When brittle cleavage along a (100) sheet of B solutes occupying N lattice sites in TiN (Fm-3m) (2.79 B/nm² (1 per 4 in-plane primitive cells), charge-neutral cell, cleaved between planes 2.12 Å apart, Ti and N in the outermost layer of both faces) is calculated with r2SCAN, the rigid separation energy (at a rigid opening of 0.25 Å) is 0.460 J/m², the rigid separation energy (at a rigid opening of 0.39 Å) is 0.888 J/m², the rigid separation energy (at a rigid opening of 0.45 Å) is 1.077 J/m², the rigid separation energy (at a rigid opening of 0.65 Å) is 1.672 J/m², the rigid separation energy (at a rigid opening of 0.9 Å) is 2.280 J/m² and the rigid separation energy (at a rigid opening of 1.4 Å) is 2.997 J/m². When the band of the antisymmetric C-H stretch of CH3 bonded to Si (4 modes per cell) at the reacting site after the step O-H* + SiMe3(NC4H8) → O-SiMe2(NC4H8)* + CH4 on α-cristobalite SiO2(101) with a single-silanol density of 4.9 nm⁻² (lateral cell size 1.6 nm²) is calculated with PBEsol (remark: such values missed their lab check in r2SCAN+rVV10; the product may have lower forms), the harmonic wavenumber (intensity-weighted mean) is 3039 cm-1. When the band of the W-Cl stretch of Cl bonded to W (one mode per cell) at the reacting site after the step WCl5 → WCl4* + Cl* on bare Ir(111) surface (lateral cell size 1.0 nm²) is calculated with rev-vdW-DF2 (remark: the product may have lower forms), the mean length of the stretching bonds is 2.296 Å. We ran r2SCAN on a Si dangling bond (backed by two Ge and one Si) near the interface of HfO2/SiO2 on Si0.75Ge0.25(001) strained to Si (0.6 Å into the Si0.75Ge0.25 from interface 4, the lower (001) face of Si0.75Ge0.25 against SiO2, total charge 0, reaction: Si-H + H2O → Si-OH + H2) (remark: one path at one site in one model; only H's modes are counted; not checked against measurements) and found that its zero-point correction to the forward barrier (with hydrogen) is -0.138 eV, its zero-point correction to the forward barrier (with deuterium) is -0.098 eV, its zero-point correction to the reverse barrier (with hydrogen) is 0.002 eV, its zero-point correction to the reverse barrier (with deuterium) is 0.001 eV, its zero-point correction to the reaction energy (with hydrogen) is -0.140 eV and its zero-point correction to the reaction energy (with deuterium) is -0.099 eV.